Simulation summary

Compound & Symmetry & Case & Functional & Remark & Result \\
\hline
α-quartz SiO2 & P3221 & interstitial B, net spin 1 μB at charge 0 and 0 μB at charge -1, in a metastable form at charge -1 & HISS & one charge is never the lowest (negative U); a lower electronic state was found; one vibration describes it poorly; such values missed their lab check & Huang-Rhys parameter for charge state 0, from the relaxed geometry of charge state -1 100; effective phonon frequency ħΩ for charge state 0 in the 0/-1 configuration coordinate diagram 24 meV; Huang-Rhys parameter for charge state -1, from the relaxed geometry of charge state 0 53; effective phonon frequency ħΩ for charge state -1 in the 0/-1 configuration coordinate diagram 39 meV; emission FWHM at 0 K for hole capture in charge state -1 0.66 eV \\
monoclinic ZrO2 & P21/c & Cl on O's site, on the O site with 3 Zr neighbours at a mean 2.09 Å, net spin 0 μB at charge +3 and 1 μB at charge +2, in a metastable form at charge +2 & HSE06 & it has rearranged away from the named sites; the same atoms are lower as another defect; one charge is never the lowest (negative U); one vibration describes it poorly; from an extrapolated curve; such values missed their lab check & Huang-Rhys parameter for charge state +3, from the relaxed geometry of charge state +2 64 \\
hexagonal gallium mononitride & - & complex formed by a F interstitial defect and a P-for-N substitution (F$_{i}$–P$_{N}$), net spin moment: 0 μB for charge +1, 1 μB for charge 0 & HSE06 & one charge is never the lowest (negative U); one vibration describes it poorly; from an extrapolated curve; such values missed their lab check & Huang-Rhys parameter for charge state 0, from the relaxed geometry of charge state +1 65 \\
molybdenite (moly disulfide) & No. 194 & H interstitial defect (H$_{i}$), net spin moment: 0 μB for charge +1, 1 μB for charge 0 & DD-r²SCAN & one vibration describes it poorly; such values missed their lab check & Huang-Rhys parameter for charge state +1, from the relaxed geometry of charge state 0 10; effective phonon frequency ħΩ for charge state +1 in the +1/0 configuration coordinate diagram 65 meV; effective phonon frequency ħΩ for charge state 0 in the +1/0 configuration coordinate diagram 63 meV \\
indium gallium zinc oxide & No. 10 & complex formed by an O self-interstitial and an O self-interstitial (O$_{i}$–O$_{i}$), ordered cations, spin moment of 0 μB in the 0 charge state and 1 μB in the -1 charge state, with the 0 state in a metastable geometry & HISS & a lower electronic state was found; it has rearranged away from the named sites; one charge is never the lowest (negative U); the pair isn't bound at some charges; one vibration describes it poorly; such values missed their lab check & Huang-Rhys parameter for charge state 0, from the relaxed geometry of charge state -1 94; effective phonon frequency ħΩ for charge state 0 in the 0/-1 configuration coordinate diagram 35 meV; effective phonon frequency ħΩ for charge state -1 in the 0/-1 configuration coordinate diagram 38 meV \\
monoclinic hafnium(IV) oxide & - & complex formed by an O self-interstitial and a H interstitial defect (O$_{i}$–H$_{i}$), spin-polarized, total moment 1 μB at charge state -2 and 0 μB at charge state -3, not the lowest-energy structure but a metastable one at charge state -3 & DD-r²SCAN & one charge is never the lowest (negative U); the pair isn't bound at some charges; one vibration describes it poorly; such values missed their lab check & Huang-Rhys parameter for charge state -2, from the relaxed geometry of charge state -3 46; effective phonon frequency ħΩ for charge state -2 in the -2/-3 configuration coordinate diagram 58 meV; effective phonon frequency ħΩ for charge state -3 in the -2/-3 configuration coordinate diagram 36 meV \\
4H-carborundum & - & complex formed by a F-for-C substitution and antisite C on the Si sublattice (FC–CSi), hk pair with h on the Si sublattice and k on the C sublattice, net magnetic moment 0 μB when the charge is +1 and 1 μB when it is 0 & r2SCAN & may be a broken-symmetry spin state; one vibration describes it poorly; such values missed their lab check & Huang-Rhys parameter for charge state +1, from the relaxed geometry of charge state 0 19; effective phonon frequency ħΩ for charge state +1 in the +1/0 configuration coordinate diagram 31 meV; Huang-Rhys parameter for charge state 0, from the relaxed geometry of charge state +1 20; effective phonon frequency ħΩ for charge state 0 in the +1/0 configuration coordinate diagram 32 meV; emission FWHM at 0 K for hole capture in charge state 0 0.26 eV \\
alpha-aluminum(III) oxide & No. 167 & W-for-Al substitution (WAl), net spin moment: 0 μB for charge -3, 1 μB for charge -4 & r2SCAN & one charge is never the lowest (negative U); a lower electronic state was found; an unsure charge correction; one vibration describes it poorly; a lower state was found; from an extrapolated curve; such values missed their lab check & Huang-Rhys parameter for charge state -4, from the relaxed geometry of charge state -3 62 \\
wurtzite AlN & P63mc & interstitial O, net spin 0 μB at charge 0 and 1 μB at charge -1 & r2SCAN & one charge is never the lowest (negative U); one vibration describes it poorly; from an extrapolated curve; such values missed their lab check & Huang-Rhys parameter for charge state -1, from the relaxed geometry of charge state 0 79 \\
rutile SnO2 & P42/mnm & S on O's site, net spin 0 μB at charge +2 and 1 μB at charge +1, in a metastable form at charge +2 & HSE06 & one charge is never the lowest (negative U); a lower electronic state was found; one vibration describes it poorly; from an extrapolated curve; such values missed their lab check & Huang-Rhys parameter for charge state +1, from the relaxed geometry of charge state +2 89 \\
ZnTe & F-43m & vacancy of Zn, net spin 0 μB at charge 0 and 1 μB at charge -1 & HSE06 & the spin is unsure; one vibration describes it poorly; from an extrapolated curve; such values missed their lab check & Huang-Rhys parameter for charge state 0, from the relaxed geometry of charge state -1 51 \\
β-Ga2O3 & C2/m & Ca on Ga's site next to a vacancy of O, on the O site with 3 Ga neighbours at a mean 1.91 Å and the Ga site with 6 O neighbours at a mean 2.00 Å, net spin 0 μB at charge +1 and 1 μB at charge 0 & r2SCAN & one charge is never the lowest (negative U); one vibration describes it poorly; from an extrapolated curve; such values missed their lab check & Huang-Rhys parameter for charge state 0, from the relaxed geometry of charge state +1 100 \\
beta-Si3N4 & P63/m & C on Si's site next to Ge on Si's site, net spin 0 μB at charge -2 and 1 μB at charge -3, in a metastable form at charge -2 & DD-r²SCAN & one charge is never the lowest (negative U); one vibration describes it poorly; from an extrapolated curve; such values missed their lab check & Huang-Rhys parameter for charge state -3, from the relaxed geometry of charge state -2 60 \\
diamond cubic Si & Fd-3m & As on Si's site next to interstitial Si, net spin 0 μB at charge +1 and 1 μB at charge 0 & HISS & it has rearranged away from the named sites; one vibration describes it poorly; such values missed their lab check & Huang-Rhys parameter for charge state +1, from the relaxed geometry of charge state 0 22; effective phonon frequency ħΩ for charge state +1 in the +1/0 configuration coordinate diagram 13 meV; Huang-Rhys parameter for charge state 0, from the relaxed geometry of charge state +1 29; effective phonon frequency ħΩ for charge state 0 in the +1/0 configuration coordinate diagram 15 meV; free-to-bound emission linewidth at 0 K (electron capture in charge state +1) 0.06 eV; emission FWHM at 0 K for hole capture in charge state 0 0.07 eV \\
sinoite (disilicon dinitride oxide) & - & P-for-Si substitution (PSi), net spin moment: 0 μB for charge -1, 1 μB for charge -2 & HISS & it has rearranged away from the named sites; one charge is never the lowest (negative U); one vibration describes it poorly; from an extrapolated curve; such values missed their lab check & Huang-Rhys parameter for charge state -2, from the relaxed geometry of charge state -1 87 \\
C-type scandium sesquioxide & - & N-for-O substitution (NO), net spin moment: 0 μB for charge +1, 1 μB for charge 0 & HISS & a lower electronic state was found; one vibration describes it poorly; such values missed their lab check & Huang-Rhys parameter for charge state +1, from the relaxed geometry of charge state 0 30; effective phonon frequency ħΩ for charge state +1 in the +1/0 configuration coordinate diagram 84 meV; Huang-Rhys parameter for charge state 0, from the relaxed geometry of charge state +1 86; effective phonon frequency ħΩ for charge state 0 in the +1/0 configuration coordinate diagram 49 meV \\
B4 zinc monoxide & - & complex formed by a H interstitial defect and a N-for-O substitution (H$_{i}$–N$_{O}$), spin-polarized, total moment 1 μB at charge state +1 and 0 μB at charge state 0, not the lowest-energy structure but a metastable one at charge state +1 & DD-r²SCAN & one vibration describes it poorly; from an extrapolated curve; such values missed their lab check & Huang-Rhys parameter for charge state +1, from the relaxed geometry of charge state 0 25 \\
C & Fd-3m & Sn on C's site next to interstitial H, net spin 0 μB at charge +1 and 1 μB at charge 0 & HISS & the pair isn't bound at some charges; one vibration describes it poorly; such values missed their lab check & Huang-Rhys parameter for charge state +1, from the relaxed geometry of charge state 0 13; effective phonon frequency ħΩ for charge state +1 in the +1/0 configuration coordinate diagram 133 meV; Huang-Rhys parameter for charge state 0, from the relaxed geometry of charge state +1 8.4; effective phonon frequency ħΩ for charge state 0 in the +1/0 configuration coordinate diagram 110 meV; emission FWHM at 0 K for hole capture in charge state 0 0.25 eV \\